Computed values

Crystal & Space group & Method & Result \\
\hline
SbOF3 & Imma & r²SCAN+rVV10 & magnitude of e²qQ/h at the O site 8.97 MHz; highest-frequency O NQR line 2.44 MHz \\
Sr2Mg4GaSn3 & P-4m2 & r²SCAN & magnitude of e²qQ/h at the Ga site 43.8 MHz; highest-frequency Ga NQR line 21.9 MHz \\
BaCuO2 & Cmcm & r²SCAN & magnitude of e²qQ/h at the Cu site 19.5 MHz; highest-frequency Cu NQR line 11.2 MHz \\
Ba$_2$CuAsP & #36 & r²SCAN+rVV10 & magnitude of e²qQ/h at the As site 93.5 MHz; highest-frequency As NQR line 49.7 MHz; electric field gradient V$_{zz}$ at P 3.16 ×10²¹ V/m²; η of the EFG at P 0.90 \\
NaGdTiO$_4$ & #57 & r²SCAN & magnitude of e²qQ/h at the Gd site 555 MHz; highest-frequency Gd NQR line 296 MHz; electric field gradient V$_{zz}$ at Ti 1.66 ×10²¹ V/m²; η of the EFG at Ti 0.62; magnitude of e²qQ/h at the Ti site 9.92 MHz; highest-frequency Ti NQR line 2.04 MHz \\
MgHf$_2$ZrRh$_4$ & #166 & r²SCAN & magnitude of e²qQ/h at the Hf site 67.3 MHz; highest-frequency Hf NQR line 14.4 MHz; electric field gradient V$_{zz}$ at Zr -0.11 ×10²¹ V/m²; η of the EFG at Zr 0.00; magnitude of e²qQ/h at the Zr site 0.462 MHz; highest-frequency Zr NQR line 0.139 MHz \\
ScZrSn & #129 & r²SCAN & magnitude of e²qQ/h at the Zr site 3.47 MHz; highest-frequency Zr NQR line 1.04 MHz; electric field gradient V$_{zz}$ at Sn -3.72 ×10²¹ V/m²; η of the EFG at Sn 0.00 \\
Zr$_3$Au$_2$Al & #227 & r²SCAN & magnitude of e²qQ/h at the Al site 2.14 MHz; highest-frequency Al NQR line 0.643 MHz \\
Na$_3$Cu(NO$_3$)(P$_2$O$_7$)·3H$_2$O & #11 & r²SCAN+U & magnitude of e²qQ/h at the N site 0.227 MHz; highest-frequency N NQR line 0.215 MHz \\
SrCuGaSi$_2$ & #119 & r²SCAN & magnitude of e²qQ/h at the Cu site 12.9 MHz; highest-frequency Cu NQR line 6.45 MHz; electric field gradient V$_{zz}$ at Ga -5.03 ×10²¹ V/m²; η of the EFG at Ga 0.00; magnitude of e²qQ/h at the Ga site 20.8 MHz; highest-frequency Ga NQR line 10.4 MHz \\
HfV2Ru5B2 & P4/mbm & r²SCAN & magnitude of e²qQ/h at the V site 1.79 MHz; highest-frequency V NQR line 0.355 MHz; electric field gradient V$_{zz}$ at B 0.16 ×10²¹ V/m²; η of the EFG at B 0.38; magnitude of e²qQ/h at the B site 0.158 MHz; highest-frequency B NQR line 0.081 MHz \\
RbK2Br3 & Immm & r²SCAN+rVV10 & magnitude of e²qQ/h at the K site 0.375 MHz; highest-frequency K NQR line 0.205 MHz \\